Computed values

When Rh3 Sn4 (C2/m) is calculated with PBEsol, the V/N is 19.6 Å3/atom. We ran PBEsol+D3(BJ) on N replacing S (site 1 of 6) in Hg2 S6 Se1 Zn5 (Cm) (doped with 16.7% nitrogen) (remark: doubtful) and found that its net μ_spin per cell is 0.185 μ_B and its maximum site-projected spin moment is 0.061 μ_B. We ran HSE06 on Cl substituting for Te (site 1 of 4) in TiMo3Te8 (Cm) (1 in 16) (remark: doubtful: it includes the strain energy of another functional's geometry) and found that its substitution energy is -1.41 eV. When Au2 Cu1 Sn3 (P6322) is calculated with PBEsol (remark: without LO-TO splitting), the maximum zone-center phonon frequency (no LO-TO splitting) is 201 cm^-1.